## reduced-density amorphous InGaZnO₄ (ρ = 4.75 g cm⁻³), In atom (bonded to 4 O; 3.39 Å from the defect) at interstitial H (charge -1; as H on metal; nearest metals Zn at 1.7 Å, In at 1.8 Å, Zn at 2.9 Å, In at 3.2 Å and Ga at 3.3 Å)
HSE06 on r2SCAN geometries results
remark: such values missed their lab check, which had only other elements; a learned potential made the glass; usually not the lowest form at this charge; the sign means little, as η is near 1
¹¹⁵In quadrupole coupling C_Q (eQV_zz/h): 232 MHz

## amorphous phase of In-Ga-Zn-O with 2:1:1 cation stoichiometry, In atom (neighbours O at 2.07, 2.09, 2.12, 2.15, 2.33 and 2.39 Å; nearest metal In at 3.33 Å; 2.85 Å from the defect) at interstitial H (charge +1; as a hydroxyl; nearest metals In at 2.6 Å, In at 2.8 Å, In at 2.8 Å, In at 3.0 Å and Ga at 3.1 Å)
r2SCAN meta-GGA results
remark: such values missed their lab check, which had only other elements; a learned potential made the glass
¹¹⁵In quadrupole coupling C_Q (eQV_zz/h): 292 MHz
asymmetry parameter η of the electric field gradient tensor: 0.12

## In₂O₃ in the amorphous phase, In atom (bonded to 6 O; 3.62 Å from the defect) at an O vacancy holding one H (charge +1; as H on metal; the missing O was bonded to 3 In; nearest metals In at 1.6 Å, In at 2.2 Å, In at 2.4 Å, In at 3.1 Å and In at 3.8 Å)
LAK on r2SCAN geometries results
remark: such values missed their lab check, which had only other elements; a learned potential made the glass; includes a lasting rearrangement of the glass
¹¹⁵In quadrupole coupling C_Q (eQV_zz/h): 201 MHz

## amorphous indium gallium oxide with an atomic In:Ga ratio of 3:1, In atom (bonded to 6 O at 2.06 to 2.48 Å), defect-free, quenched sample 4
r2SCAN meta-GGA results
remark: such values missed their lab check, which had only other elements; a learned potential made the glass
¹¹⁵In quadrupole coupling C_Q (eQV_zz/h): -225 MHz
asymmetry parameter η of the electric field gradient tensor: 0.74